| crystal | case | functional | shortest adsorbate–surface O–In distance [Å] | shortest adsorbate–surface Ti–O distance [Å] | largest Ti-O bond length change upon adsorption [Å] | largest C-O bond length change upon adsorption [Å] |
|---|---|---|---|---|---|---|
| Ti(OiPr)4 adsorbed on bare bixbyite In2O3(111) | coverage 0.56 per nm², intact | r2SCAN+rVV10 | 2.24 | 2.02 | 0.154 | 0.028 |